With AM05, we obtain for Zr6WPt (space group I4/mmm, tetragonal) (P = 4.5 GPa) an electronic density of states near the Fermi level (within about 0.2 eV) of 1.036 states/eV per atom.
Calculations on BTeF (space group R3m) with mTASK yield an average electron effective mass of 0.31 m₀.
Calculations on TiCu5 (space group F-43m, cubic) with GGA-PBEsol yield a B0 of 161 GPa.
With HSEsol, we obtain for BaLa (space group P-6m2) a B0 of 16 GPa.
With r²SCAN, we obtain for Ti3Nb (space group Cmcm, orthorhombic) an atomic volume of 17.4 Å3/atom.
Calculations on Ca2AgSi (space group Fm-3m, cubic) with GGA-PBEsol (remark: without LO-TO splitting) yield a highest phonon wavenumber at q = 0 (without LO–TO splitting) of 220 cm-1.
Calculations on In4Sb3Bi (space group P-43m) with r²SCAN yield a lowest optical-branch frequency at the BZ center (negative for an imaginary mode) of 33.71 cm-1.
Calculations on MgNiIn (space group I4mm, tetragonal) with LDA (remark: doubtful: it includes the strain energy of another functional's geometry) yield a formation energy of -0.16 eV/atom.
Calculations on MgInGaO4 (space group R3m, rhombohedral) ((0001)-plane biaxial strain: -2%) with HSE06+BSE yield a refractive index at λ = 589 nm from the Bethe–Salpeter equation of 1.955.
Calculations on Cs2Rb2OIBr (space group I4mm, tetragonal) with HSE yield a calculated VBM–CBM gap of 2.19 eV.
Calculations on V4NiZn (space group P4/mmm, tetragonal) with SevenNet-l3i5 (machine-learned potential) yield a highest Γ-point phonon frequency of the simulation cell of 281.7 cm-1.
Calculations on MgCd3S2Se2 (space group R3m, rhombohedral) with HSE yield a lattice parameter along the a axis of 3.899 Å, a c of 38.24 Å, a crystal density of 5.775 g/cm^3, a mean NN distance of 2.735 Å, a min. S–1NN distance of 2.659 Å and a distance from sulfur to the furthest atom in its first coordination sphere of 2.757 Å.